formula  symmetry  system  method  result  experimental value
tetragonal LiTaN2  I4_1/amd  -  r²SCAN  bulk modulus 209 GPa  -
GaAs with 5% GaP, doped with 10^19.05 cm⁻³ Be, grown at 850 °C with anion share 0.4  -  -  Ours   (r2SCAN)  decimal logarithm of the hole number density per cubic centimetre 18.94; μ − μ_sat -0.707 eV  -
Pd on Rh(100), at 600 K and 7 ML/s  -  -  GGA-PBE  terrace diffusion barrier 0.725 eV  -
cubic CePa3  Pm-3m  (100) face  GGA-PBE  surface formation energy 1.65 J/m²  -
hexagonal delafossite copper scandium oxide  -  (10-10) face  HSE06, with the vacuum from r2SCAN  ionization energy of the lowest-energy surface (HSE06) 5.76 eV; E_vac − E_C (HSE06) 2.06 eV  -
SiO2: α-quartz with 1 N and 3 O added, in charge state −1, structure efd00d  -  -  Ours   (PBEsol)  ΔE vs. initial structure -1.91 eV  -
lanthanum on (110)-oriented silicon capped with 2 atomic layers of AlP  -  -  Ours   (r2SCAN)  electron barrier height 0.590 eV  -
layer of sphalerite-structure AlGaN2 20 micrometres thick containing 4 × 10¹⁵ dopants per cubic centimetre  -  -  PBE bands corrected to HSE06 with PBE electron-phonon scattering, in energy-diffusion and device equations  V_(BR) 3860 V  -
Rb2Pt3CdTl4  P6/mmm  -  r²SCAN  magnetization M 0.00 μ_B/atom  -
wurtzite aluminum arsenide  P6_3mc  -  HSE06+D3  calculated band gap E_g 2.38 eV  AlAs (F-43m): band gap = 2.17 eV (298 K)
W-20Mo (ε_glide = −0.5%, ε_normal = +1%)  -  -  VASP (PBE) with the Peierls-Nabarro model  shear modulus 144 GPa; C′ 156 GPa; Peierls stress 5.20 GPa  -
triclinic NbMoO4Cl3  P1  -  r2SCAN+D4  magnetization M 0.00 μ_B/atom  -
tetragonal ScMnCoSi2  I-4m2  -  r²SCAN  average volume per atom 14.3 Å3/atom  -
LiGaP2S6  P312  -  optB86b-vdW  magnetization M 0.00 μ_B/atom  -
rhombohedral rubidium hexafluoroantimonate  R-3  -  r2SCAN+rVV10, averaged at 300 K  direction-averaged hole mass 20.19 m_0  -
Si: the Si(001) surface with 3 Si added, structure 636298  -  -  r²SCAN  ΔE vs. initial structure -1.29 eV  -